DFT results

According to PBE, MoTaN2 (space group Pmm2) has a density of states within about 0.2 eV of the Fermi level of 0.400 states/eV per atom and a mean Fermi velocity of 4.298 10⁵ m/s.